Computed values

* BaSeS in #12: r²SCAN+rVV10 density 4.63 g/cm3, formation energy ΔE_cp relative to the most competing phases 49 meV per atom, E_coh per atom 4.30 eV per atom
* Ga4Mn in #229: DFT-r2SCAN density 6.42 g/cm3, formation energy ΔE_cp relative to the most competing phases -36 meV per atom, E_coh per atom 3.06 eV per atom, electronic DOS g(E_F) 0.22 per eV per atom
* NbMo2Re in Immm: r²SCAN+rVV10 density 12.35 g/cm3, E_coh per atom 6.82 eV per atom, electronic DOS g(E_F) 0.51 per eV per atom
* Mn3Si2Te6 in #163: DFT-r2SCAN density 5.31 g/cm3, E_coh per atom 3.33 eV per atom
* Ir5Ni3 in #115: DFT-r2SCAN density 18.22 g/cm3, E_coh per atom 6.18 eV per atom, electronic DOS g(E_F) 0.848 per eV per atom
* FeBaO4 in #141: r²SCAN+U density 4.08 g/cm3, formation energy ΔE_cp relative to the most competing phases 197 meV per atom
* CdUO4 in R-3m: r²SCAN+rVV10 density 9.21 g/cm3, formation energy ΔE_cp relative to the most competing phases -65 meV per atom, E_coh per atom 5.81 eV per atom
* InCu2Y2 in #127: DFT-r2SCAN density 6.61 g/cm3, E_coh per atom 4.12 eV per atom, electronic DOS g(E_F) 0.80 per eV per atom
* sinhalite (AlMgBO4): DFT-r2SCAN density 3.46 g/cm3, formation energy ΔE_cp relative to the most competing phases -12 meV per atom, E_coh per atom 6.29 eV per atom [measured: density 3.48 g/cm³ (sinhalite, single crystal)]
* BePtSr in #198: r²SCAN+rVV10 density 7.79 g/cm3, formation energy ΔE_cp relative to the most competing phases 79 meV per atom, E_coh per atom 4.59 eV per atom, electronic DOS g(E_F) 0.49 per eV per atom
* Ir3ZnB2 in I-4m2: DFT-r2SCAN density 15.59 g/cm3, formation energy ΔE_cp relative to the most competing phases 10 meV per atom, E_coh per atom 6.14 eV per atom, electronic DOS g(E_F) 0.33 per eV per atom
* Th2N2Se in P-3m1: r²SCAN+rVV10 density 9.42 g/cm3, formation energy ΔE_cp relative to the most competing phases -299 meV per atom, E_coh per atom 7.24 eV per atom [measured: density 9.43 g/cm³ (Ce2O2S type, X-ray density, X-ray diffraction)]
* Dy2GeMoO8 in #119: DFT-r2SCAN density 6.29 g/cm3
* RaBaO2 in R-3m: DFT-r2SCAN density 7.33 g/cm3, formation energy ΔE_cp relative to the most competing phases 5 meV per atom, E_coh per atom 4.93 eV per atom
* Rh2Y3 in #148: r²SCAN+rVV10 density 6.81 g/cm3, formation energy ΔE_cp relative to the most competing phases 10 meV per atom, E_coh per atom 5.67 eV per atom, electronic DOS g(E_F) 0.61 per eV per atom
* Ni4CaB in #191: DFT-r2SCAN density 6.48 g/cm3, formation energy ΔE_cp relative to the most competing phases -6 meV per atom, E_coh per atom 4.76 eV per atom, electronic DOS g(E_F) 0.52 per eV per atom
* TaTlS3 in #62: r²SCAN+rVV10 density 6.96 g/cm3, formation energy ΔE_cp relative to the most competing phases -36 meV per atom, E_coh per atom 4.94 eV per atom
* otavite (CdCO3) in #167: DFT-r2SCAN density 4.98 g/cm3, formation energy ΔE_cp relative to the most competing phases -183 meV per atom, E_coh per atom 4.92 eV per atom [measured: density 5.0265 g/cm³ (calcite type (otavite), 299 K, X-ray diffraction)]
* TlCs3Cl4 in #229: r²SCAN+rVV10 density 4.77 g/cm3, formation energy ΔE_cp relative to the most competing phases 19 meV per atom, E_coh per atom 3.28 eV per atom
* CdP2O6 in #15: r²SCAN+rVV10 density 3.75 g/cm3, formation energy ΔE_cp relative to the most competing phases 59 meV per atom, E_coh per atom 4.99 eV per atom [measured: CdP2O6 (orthorhombic, P212121): density 3.88 g/cm³ (X-ray diffraction)]
* AgPb4O4Cl in P4/n: r²SCAN+rVV10 density 8.27 g/cm3, formation energy ΔE_cp relative to the most competing phases 11 meV per atom, E_coh per atom 3.99 eV per atom
* Ga3Co in #63: DFT-r2SCAN density 7.82 g/cm3, formation energy ΔE_cp relative to the most competing phases 78 meV per atom, E_coh per atom 3.42 eV per atom, electronic DOS g(E_F) 0.24 per eV per atom
* KCdPO4 in I-4: DFT-r2SCAN density 3.68 g/cm3, formation energy ΔE_cp relative to the most competing phases 60 meV per atom, E_coh per atom 4.53 eV per atom
* CePa2 in P6/mmm: DFT-PBE density 13.12 g/cm3, formation energy ΔE_cp relative to the most competing phases 198 meV per atom, E_coh per atom 5.89 eV per atom, electronic DOS g(E_F) 3.24 per eV per atom